DFT results

We ran HSE06 on r²SCAN geometries on a Ga atom (bonded to 4 O; 3.91 Å from the defect) at interstitial H (charge +1; as a hydroxyl; nearest metals In at 2.6 Å, In at 2.6 Å, Ga at 2.8 Å, Zn at 3.1 Å and In at 3.1 Å) in low-density non-crystalline InGaZnO4 (mass density 5.53 g/cm³) (remark: such values missed their lab check; a learned potential made the glass; includes a lasting rearrangement of the glass) and found that its gallium-71 quadrupolar coupling C_Q is -15.0 MHz.